Simulation summary

CoPd in R-3m by PBE -> lattice parameter along the a axis 2.684 Å, lattice constant c 12.87 Å, calculated density 10.26 g/cm^3, mean nearest-neighbour distance 2.646 Å